First-principles data

| crystal | space group | method | lowest optical phonon frequency at Γ (imaginary shown as negative) [cm⁻¹] |
|---|---|---|---|
| NbVN2 | Pmm2 | SevenNet-0 (machine-learned potential) | 116.5 |
| CsLiHgTe2 | I-4m2 | PBEsol | 43.02 |
| Pb4CdS2Se3 | R-3m | PBEsol | 35.05 |
| ScHfP2 | P4/mmm | PBEsol | 122.6 |